Compound & Symmetry & System & Method & Remark & Surface energy γ [J/m²] & expt. \\
\hline
In2Ga3P5 & R3m & (11-20) surface, 5.9 Å film & LDA & doubtful: it includes the strain energy of another functional's geometry & 0.90 & - \\
SrPd2Ge2 & I4/mmm & (100) surface, 4.4 Å film & r2SCAN & - & 0.96 & - \\
TaTiSi$_{4}$ & Amm2, #38 & (010) surface plane, film 5.3 angstroms in thickness & PBE & doubtful: it includes the strain energy of another functional's geometry & 1.93 & - \\
Al$_{2}$GaInP$_{4}$ & Cm, #8 & (010) surface plane, film 7.9 angstroms in thickness & r2SCAN & doubtful: it includes the strain energy of another functional's geometry & 0.89 & - \\
AlGa5N6 & P31m & (10-10) surface, 4.8 Å film & PBE & - & 1.74 & - \\
AlIn$_{2}$P$_{3}$ & Cc, #9 & (010) surface plane, film 7.0 angstroms in thickness & r2SCAN+D3(BJ) & doubtful: it includes the strain energy of another functional's geometry & 0.83 & - \\
InSb & - & (110) surface plane, film 14.1 angstroms in thickness & PET-MAD-S 1.6 (machine-learned potential) & - & 0.47 & - \\
AlBN$_{2}$ & Cm, #8 & (010) surface plane, film 6.7 angstroms in thickness & PBEsol & - & 2.15 & - \\
wurtzite GaAs & P6$_{3}$mc, #186 & (10$\bar{1}$0) surface plane, film 3.5 angstroms in thickness & PBE & doubtful: it includes the strain energy of another functional's geometry & 0.39 & GaAs (zinc-blende, F-43m): surface energy 0.86 J/m² ((110) face) \\
Zn$_{2}$CaSb$_{2}$ & P$\bar{3}$m1, #164 & (10$\bar{1}$1) surface plane, film 6.9 angstroms in thickness & PBE & - & 0.27 & - \\
PbSnS2 & Amm2 & (010) surface, 4.1 Å film & rVV10 & doubtful: it includes the strain energy of another functional's geometry & 0.38 & - \\
GeSiO$_{4}$ & P2$_{1}$, #4 & (100) surface plane, film 4.4 angstroms in thickness & PBE+D3(BJ) & doubtful: it includes the strain energy of another functional's geometry & 0.57 & - \\
Ta$_{3}$ZrC$_{4}$ & P2$_{1}$/m, #11 & (010) surface plane, film 8.0 angstroms in thickness & r2SCAN & - & 3.48 & - \\
YTaO4 & I-4m2 & (100) surface, 8.0 Å film & SevenNet-l3i5 (machine-learned potential) & - & 0.60 & - \\
BaSbBr & Fdd2 & (010) surface, 7.7 Å film & PW91 & - & 0.30 & - \\
SnAgLi$_{2}$ & Fm$\bar{3}$m, #225 & (110) surface plane, film 8.9 angstroms in thickness & rSCAN & doubtful: it includes the strain energy of another functional's geometry & 0.46 & - \\